DFT results

[r2SCAN ΔSCF on r2SCAN+rVV10 geometries] Mo(110), with half a layer of O in threefold hollows (2×1), surface Mo atom (bonded to 2 O and 10 Mo, and to Ge of the adsorbate; 1.1 Å below the adsorbate-free surface's top heavy atom) beside reacted GeH4 (split into GeH3 (on Mo) and H (on Mo)), coverage 0.89 per nm² (remark: its lab check passed, but had no case like this; other products may be lower): Mo 3d5/2 core-level binding energy relative to EF (calibrated against one experimental peak) = 228.23 eV, molybdenum 3d5/2 core-electron binding energy shift (ΔCEBE) from the same level in the substrate = 0.34 eV, ΔBE_initial(Mo 3d5/2) vs. substrate peak = 0.43 eV, final-state (screening) contribution to the Mo 3d5/2 binding energy shift from the substrate line = -0.09 eV